Calculated properties

compound  symmetry  theory  result
MgMnO6H6  R3  r²SCAN+rVV10  formation energy -1.57 eV atom⁻¹
BiCs2SbO4  C2  r²SCAN+rVV10  D_calc 5.91 g/cm3; E_compound − E_competing phases 0 meV/atom; energy of cohesion 3.88 eV atom⁻¹
iron nickel arsenide (Fe3Ni4As4)  P4mm  r²SCAN  D_calc 7.69 g/cm3; E_compound − E_competing phases 78 meV/atom; energy of cohesion 4.15 eV atom⁻¹; electronic DOS g(EF) 0.53 per eV per atom
calcium vanadium molybdenum oxide (CaVMoO6)  Cm  r²SCAN  modulus of rigidity 52 GPa; Young's modulus 133 GPa